Simulation summary

Calculations on adsorbed atomic Cl on the (110) surface of RuAl [Pm-3m] (unreconstructed, with the step along [1-11], on the vicinal (5 4 -1) surface with terraces 10.9 Å wide, one Cl per 10.3 Å of step, with Cl at the step, bonded to 1 Al of the terrace, 1 Ru of the terrace and 1 Ru of the step's edge) with DFT-PBEsol (remark: not checked against measurements; on a coarse k-mesh; may be a saddle) yield an energy above its best site at the step of 0.24 eV.